First-principles data

Compound	Symmetry	Method	ΔE(VB1–VB2) [eV]
rhombohedral Bi6UO12	R-3	DFT (r2SCAN)	0.00